SnZnCrSe4 (space group Imma, no. 74) was studied in DFT-r2SCAN, where its average DOS within approximately ±0.4 eV of the Fermi level equals 0.334 states/eV per atom, its spin polarization near EF equals 29.80 % and its maximum spin magnetic moment on a single atom equals 3.186 Bohr magnetons.